First-principles data

| Crystal | Method | Work of separation [J/m2] | Minimum interfacial distance [Å] | Dipole-induced potential shift at the interface [eV] |
|---|---|---|---|---|
| trigonal SrMg₂As₂(0001)/tetragonal K₂HgO₂(001) interface | r2SCAN+rVV10 | 0.59 | 2.06 | 3.20 |